Calculated properties

According to r2SCAN, AuCrSnSe3 (Cmcm) has an electrons per atom (filled shells, Au 5d) of 9.6, a band centre from the Fermi level (filled shells, Au 5d) of -4.24 eV, an electrons per atom (filled shells, Cr 3d) of 4.7, a band centre from the Fermi level (filled shells, Cr 3d) of -2.39 eV, an electrons per atom (filled shells, Sn 5s) of 1.8 and a band centre from the Fermi level (filled shells, Sn 5s) of -6.27 eV.

At the r²SCAN+rVV10 level, BiIn2GaS6 (C2/c) shows an electrons per atom (filled shells, Ga 4s) of 1.0, a band centre from the valence band top (filled shells, Ga 4s) of -7.59 eV, an electrons per atom (filled shells, Ga 4p) of 1.7, an electrons per atom (filled shells, S 3p) of 4.6 and a band centre from the valence band top (filled shells, S 3p) of -2.32 eV.

According to r2SCAN, La2MgNi3Sb4 (P-4m2) has an electrons per atom (filled shells, Sb 5s) of 1.6, a band centre from the Fermi level (filled shells, Sb 5s) of -10.19 eV, an electrons per atom (filled shells, Sb 5p) of 3.7 and a band centre from the Fermi level (filled shells, Sb 5p) of -3.77 eV.

According to r2SCAN, ZrPd7Ga2 (I4/mmm) has an electrons per atom (filled shells, Ga 4p) of 2.1 and a band centre from the Fermi level (filled shells, Ga 4p) of -3.61 eV.

At the r²SCAN+U+rVV10 level, TiGeO3 (I4/m) shows an electrons per atom (filled shells, Ti 3d) of 1.9, a band centre from the valence band top (filled shells, Ti 3d) of -4.01 eV, an electrons per atom (filled shells, Ge 4s) of 1.6, a band centre from the valence band top (filled shells, Ge 4s) of -4.55 eV, an electrons per atom (filled shells, Ge 4p) of 1.1 and a band centre from the valence band top (filled shells, Ge 4p) of -3.08 eV.

At the r2SCAN level, Zr2AgAl (I4/mmm) shows an electrons per atom (filled shells, Zr 4d) of 3.2, a band centre from the Fermi level (filled shells, Zr 4d) of -1.57 eV, an electrons per atom (filled shells, Ag 4d) of 9.7, a band centre from the Fermi level (filled shells, Ag 4d) of -5.27 eV, an electrons per atom (filled shells, Al 3p) of 2.5 and a band centre from the Fermi level (filled shells, Al 3p) of -2.27 eV.

At the r²SCAN+rVV10 level, Cs2CaYbBi2 (P-4m2) shows an electrons per atom (filled shells, Cs 5p) of 5.9, a band centre from the valence band top (filled shells, Cs 5p) of -10.69 eV, an electrons per atom (filled shells, Yb 5d) of 1.5, an electrons per atom (filled shells, Yb 4f) of 13.9, a band centre from the valence band top (filled shells, Yb 4f) of -0.03 eV and an electrons per atom (filled shells, Bi 6s) of 1.7.

At the r²SCAN+U level, TiTaO4 (Cmm2) shows an electrons per atom (filled shells, Ti 3d) of 2.1, a band centre from the valence band top (filled shells, Ti 3d) of -3.60 eV, an electrons per atom (filled shells, Ta 5d) of 2.3, a band centre from the valence band top (filled shells, Ta 5d) of -6.59 eV, an electrons per atom (filled shells, O 2p) of 4.9 and a band centre from the valence band top (filled shells, O 2p) of -5.23 eV.

According to r²SCAN+rVV10, C19H16N2O2 (P-1) has an electrons per atom (filled shells, C 2p) of 2.8, a band centre from the valence band top (filled shells, C 2p) of -4.69 eV, an electrons per atom (filled shells, H 1s) of 0.7, a band centre from the valence band top (filled shells, H 1s) of -5.40 eV, an electrons per atom (filled shells, O 2p) of 4.4 and a band centre from the valence band top (filled shells, O 2p) of -4.06 eV.

At the r2SCAN level, BaPdInSi2 (I4mm) shows an electrons per atom (filled shells, In 5p) of 2.2, a band centre from the Fermi level (filled shells, In 5p) of -3.17 eV, an electrons per atom (filled shells, Si 3p) of 2.9 and a band centre from the Fermi level (filled shells, Si 3p) of -2.81 eV.

At the r2SCAN level, Ti3TaRu4 (I4/mmm) shows an electrons per atom (filled shells, Ti 3d) of 2.7, a band centre from the Fermi level (filled shells, Ti 3d) of -3.06 eV, an electrons per atom (filled shells, Ta 5d) of 3.8, a band centre from the Fermi level (filled shells, Ta 5d) of -3.78 eV, an electrons per atom (filled shells, Ru 4d) of 7.4 and a band centre from the Fermi level (filled shells, Ru 4d) of -3.50 eV.

At the r2SCAN level, LuCu3Al2 (Cmmm) shows an electrons per atom (filled shells, Al 3p) of 2.7 and a band centre from the Fermi level (filled shells, Al 3p) of -3.41 eV.